First-principles data

formula & space group & system & method & remark & substitution energy [eV] \\
\hline
SrSi7P10 & P1 & Ge substituting for P (site 3 of 10), 1 in 20 & r2SCAN+D3(BJ)-ATM & doubtful: it includes the strain energy of another functional's geometry & 1.5 \\
Mg2C3 & C2/m & Mg-site Au (AuMg), 1/16 substitution & r2SCAN+rVV10 & - & 3.6 \\